Computed values

| crystal | case | method | remark | isotropic ¹²¹Sb hyperfine coupling constant [MHz] | anisotropic HFCC A_dip(¹²¹Sb) (with A∥ = A_iso + 2A_dip) [MHz] |
|---|---|---|---|---|---|
| Si (silicon) | Au at a substitutional site neighboring Sb at a substitutional site, charge -1, spin 1/2, about Cs symmetry, nucleus: Sb with 3 Si at 2.53 Å and 1 Au at 2.64 Å, part of the defect, 2.64 Å from the atom with the most spin | HSE06 hybrid DFT | the isotropic part lacks core polarization | -92.9 | -1.58 |